Calculated properties

Task: estimate the HSE06 result for an aluminum-for-yttrium substitution (AlY) in glassy O0.6Y0.4 (remark: this method failed its lab check; a learned potential made the glass; the carrier often lies away from the defect).
Answer: site-to-site standard deviation of the ε(+1/0) transition level relative to the valence band maximum 0.32 eV and site-to-site standard deviation of the ε(0/-1) transition level relative to the valence band maximum 0.23 eV

Q: What does r2SCAN+rVV10 give for glassy Al0.7B0.25Zr0.05O1.525 (remark: a learned potential made the glass; this method failed its lab check; its conductivities tend to be low)?
A: The κAF(100 K) is 0.477 W/(m K), the κAF(150 K) is 0.738 W/(m K), the κAF(200 K) is 0.937 W/(m K), the κAF(250 K) is 1.08 W/(m K), the κAF(400 K) is 1.33 W/(m K) and the κAF(500 K) is 1.41 W/(m K).

Q: What does r2SCAN+rVV10 give for glassy B–C–N–H (30 at.% B, 42 at.% C, 22 at.% N and 6 at.% H, ρ = 3.094 g/cm³) (remark: a learned potential made the glass)?
A: The E is 579.435 GPa, the CN_avg is 3.815, the mean bond length ⟨d⟩ is 1.539 Å, the per-atom formation energy is 0.026 eV atom⁻¹ and the P is 23.789 GPa.

Q: What does r2SCAN+rVV10 give for amorphous Al43Ti36Hf21 oxide (remark: a learned potential made the glass)?
A: The phonon heat capacity Cv(500 K) in the harmonic approximation is 0.630 J/g·K and the phonon heat capacity Cv(600 K) in the harmonic approximation is 0.658 J/g·K.